FeB-type HfSi [Pnma] by PBEsol+SOC -> unscreened plasma frequency 2.4 eV, ⟨v_F²⟩^(1/2) 0.45 ×10⁶ m/s, Allen–Dynes logarithmically averaged phonon energy 21 meV, root-mean-square phonon energy ħω_2 weighted by electron–phonon coupling 28 meV, product λ⟨ω²⟩ of electron-phonon coupling strength and mean-square phonon energy 100 meV², median phonon energy weighted by α²F(ω)/ω 17 meV
monoclinic Rb2Hg2PdBr8 [C2/m] by r2SCAN+rVV10 -> specific heat cv at 298 K 0.240 J/g·K